α-cristobalite SiO<sub>2</sub>(101) with 4.9 OCH<sub>3</sub> per nm², etch step (*O)3Si(OCH3) + HCl(g) → (*O)3SiCl + CH3OH(g) (HCl replacing OCH3), 1.63 nm² surface cell by rev-vdW-DF2//r2SCAN+rVV10 (remark: r2SCAN+rVV10 missed its lab check on barriers) → activation barrier (from the adsorbed state) 1.26 eV, transition-state energy (relative to the separated reactants) 0.92 eV, reverse barrier (from the adsorbed products) 0.99 eV, overall barrier (largest rise from any state to a later one, desorption included) 1.26 eV